Computed values

* PdPtSe2S2 (001) (P21/c), 8.4 Å thick film: TPSS (remark: doubtful: it includes the strain energy of another functional's geometry) E_surf 0.51 J/m²
* titanium niobium aluminum carbide TiNbAlC (P63mc), (11-20) facet, 4.6 Å thick film: GGA-PBE E_surf 2.49 J/m²
* hexagonal molybdenum phosphide (11-20), 4.9 Å thick film: GGA-PBE E_surf 2.20 J/m²
* CuZr2 intermetallic (I4/mmm), (110) facet, 9.0 Å thick film: GGA-PBEsol E_surf 1.93 J/m²
* NiPt (R-3m), (11-20) surface, 8.1 Å film: GGA-PBE E_surf 2.01 J/m²
* Mn3Sn (P63/mmc), (0001) surface, 8.5 Å film: DFT-LDA (remark: doubtful: it includes the strain energy of another functional's geometry) E_surf 2.26 J/m²
* ordered Hf0.5Zr0.5O2 (110) (I41/a), 5.4 Å thick film: MACE-MPA-0 (machine-learned potential) E_surf 1.47 J/m²
* Au3In (Pmmn), (100) surface, 9.4 Å film: r²SCAN (remark: doubtful: it includes the strain energy of another functional's geometry) E_surf 0.70 J/m²
* ordered InP0.6As0.4 (11-20) (R3m), 4.2 Å thick film: GGA-PBEsol E_surf 0.51 J/m²
* copper(I) oxide (111) (Pn-3m), 7.5 Å thick film: GGA-PBEsol (remark: doubtful: it includes the strain energy of another functional's geometry) E_surf 0.97 J/m²
* ordered Si0.5Sn0.25Ge0.25 (110) (P4/mmm), 5.4 Å thick film: r²SCAN (remark: doubtful: it includes the strain energy of another functional's geometry) E_surf 0.36 J/m²
* BC2N (P2221), (110) surface, 5.1 Å film: GGA-PBE (remark: doubtful: it includes the strain energy of another functional's geometry) E_surf 1.96 J/m²
* ordered Cd0.5Zn0.5Te (11-20) (P3m1), 9.0 Å thick film: GGA-PBE E_surf 0.15 J/m²
* ordered In0.5Al0.5Bi (010) (Amm2), 6.0 Å thick film: PBE+D3(BJ) (remark: doubtful: it includes the strain energy of another functional's geometry) E_surf 0.46 J/m²
* Heusler TiFe2Sn (Fm-3m), (110) surface, 6.3 Å film: SevenNet-0 (machine-learned potential) E_surf 1.69 J/m²
* platinum palladium silicide PtPdSi (I-4m2), (100) facet, 10.1 Å thick film: SevenNet-l3i5 (machine-learned potential) (remark: doubtful) E_surf 1.20 J/m²
* ordered PdGe0.5Si0.5 (100) (Pmn21), 3.5 Å thick film: PET-OMat-S (machine-learned potential) E_surf 0.98 J/m²
* InAuPdSn (P3m1), (11-20) surface, 6.3 Å film: PET-MAD-S 1.6 (machine-learned potential) E_surf 0.91 J/m²
* SrRbCO3F (11-20) (P-6m2), 10.5 Å thick film: SevenNet-0 (machine-learned potential) E_surf 0.42 J/m²
* scandium aluminate (11-20) (R3c), 7.7 Å thick film: MACE-MPA-0 (machine-learned potential) E_surf 1.41 J/m²
* CuAuSn intermetallic (I4/mmm), (001) facet, 6.5 Å thick film: DFT-LDA (remark: doubtful: it includes the strain energy of another functional's geometry) E_surf 0.83 J/m²
* SnCs2Br2I4 (101) (I4/mmm), 6.8 Å thick film: PET-OMat-S (machine-learned potential) E_surf 0.03 J/m²
* ordered PtGe0.5Si0.5 (110) (P4mm), 9.8 Å thick film: GGA-PBE (remark: doubtful: it includes the strain energy of another functional's geometry) E_surf 0.47 J/m²
* B4 magnesia (10-10), 14.3 Å thick film: PW91 (remark: doubtful: it includes the strain energy of another functional's geometry) E_surf 1.33 J/m² [experiment: MgO (Fm-3m): surface energy = 1.2 J/m² (298 K)]